Computed values

crystal & space group & case & method & remark & result \\
\hline
Pt$_{4}$TiS$_{10}$ & P$\bar{3}$m1 & - & PBE0 & - & computed largest energy gap near the Fermi level 1.337 eV; computed highest occupied to lowest unoccupied eigenvalue gap 1.337 eV \\
NbTi2Mo2S10 & Cm & sheet, 1 layer & rVV10 & - & ΔE$_{f}$ -1.00 eV per atom \\
(10$\bar{1}$0) TiCr$_{2}$Ag$_{2}$Se$_{6}$ surface & P$\bar{3}$1m & t$_{film}$ = 10.8 Å & DFT-HSE06 & - & highest spin moment of any atom 3.159 Bohr magnetons \\
SnCu$_{2}$Au$_{2}$Sb & I4mm & - & DFT-HSE06 & - & DOS near E$_{F}$ (about ±0.4 eV) 0.272 states/eV per atom \\
ZnGePAs & Cc & Se$_\text{P}$ center, 1 out of 8 & DFT-r2SCAN & - & length of lattice vector a 7.909 Å; b 7.914 Å; unit-cell parameter c 6.797 Å; average distance from the dopant site to its 4 nearest neighbors 2.531 Å; ΔV$_{atom}$/V$_{atom}$ 2.216 % \\
(001) Ni$_{2}$Co$_{5}$ surface & C2/m & t$_{film}$ = 16.2 Å & DFT-PBEsol & - & DOS near E$_{F}$ (about ±0.2 eV) 1.061 states/eV per atom; electron spin polarization in an energy window around E$_{F}$ -68.44 %; highest spin moment of any atom 1.985 Bohr magnetons \\
(010) In$_{2}$Mg surface & Cm & t$_{film}$ = 8.4 Å & HSEsol & - & computed band gap 0.00 eV \\
AlTi$_{3}$B$_{4}$ & Pmmm & Cd$_\text{Al}$ center, 1 out of 4 & DFT (LDA) & - & DOS near E$_{F}$ (about ±0.4 eV) 0.374 states/eV per atom \\
(010) Sn$_{2}$Au$_{3}$Pd$_{2}$ surface & C2/m & t$_{film}$ = 7.0 Å & DFT-HSE06 & doubtful & DOS near E$_{F}$ (about ±0.2 eV) 0.302 states/eV per atom \\
VMoW$_{2}$O$_{8}$ & Cmmm & - & DFT-PBEsol & doubtful & DOS near E$_{F}$ (about ±0.4 eV) 0.431 states/eV per atom; electron spin polarization in an energy window around E$_{F}$ 0.35 %; G$_{VRH}$ 125.6 GPa; Hill Young's modulus E$_{H}$ 325.7 GPa; highest spin moment of any atom 0.842 Bohr magnetons; Poisson's ratio ν$_{H}$ in the Hill approximation 0.296 \\
ZnAgPd$_{2}$ & P4/mmm & neutral v$_\text{Ag}$ center, 32-atom supercell & DFT-r2SCAN & - & average outward relaxation of the first-neighbor shell around the defect -0.026 Å; maximum host-atom displacement Δr$_{max}$ 0.042 Å \\
(110) NiSc$_{2}$La surface & P4/mmm & t$_{film}$ = 6.9 Å & DFT-r2SCAN & - & mean nearest-neighbor separation 2.800 Å; extent of the slab's atomic coordinates along the surface normal 5.034 Å; minimum nearest-neighbour distance 2.535 Å \\
AgNiMg$_{2}$ & P4/mmm & neutral Ag$_\text{Ni}$ center, 32-atom host supercell, chemical potentials taken from the elemental phases & DFT-HSE06 & doubtful: it includes the strain energy of another functional's geometry & E$_{f}$ 0.18 eV \\
ordered Sn$_{0.25}$Si$_{0.25}$Ge$_{0.5}$ & C222 & neutral v$_\text{Si}$ center (site 1 of 2), 24-atom supercell & AM05 & - & computed highest occupied to lowest unoccupied eigenvalue gap 0.000 eV \\
Hf$_{2}$YCa$_{3}$As$_{6}$ & C2/m & neutral v$_\text{Hf}$ center, 36-atom supercell & DFT-r2SCAN & - & average outward relaxation of the first-neighbor shell around the defect 0.046 Å; maximum host-atom displacement Δr$_{max}$ 0.118 Å \\
Al$_{6}$NiCo & R3m & - & DFT-r2SCAN & - & cell volume per atom 14.4 Å^3/atom \\